Simulation summary

- AuSnBi (space group I4mm): rVV10 atomic volume 26.5 Å³ per atom
- Na2ZnSnSe4 (space group I-42m): DFT-r2SCAN harmonic average of the effective mass of holes over crystal directions 0.652 mₑ
- GaAl4N2P3 (space group I-4m2): PET-OMAD-S (machine-learned potential) atomic volume 15.7 Å³ per atom
- C16Co2F24Se8 (space group P-1): r2SCAN0 calculated band gap 1.66 eV
- Ba4NiAgO8 (space group Cmmm): DFT-r2SCAN formation enthalpy -1.97 eV/atom
- Co2Pt3 (space group R-3m): PET-OMat-S (machine-learned potential) (remark: without LO-TO splitting) ω_max(Γ) 264 cm-1
- HgS (mercuric sulfide) (space group R3m), using the CdS cell parameters: DFT (LDA) calculated band gap 0.00 eV [expt.: unstrained HgS (P3121): band gap = 2.0 eV (red form)]
- Cu3PSSe3 (space group Cm): DFT-HSE06 formation enthalpy -0.30 eV/atom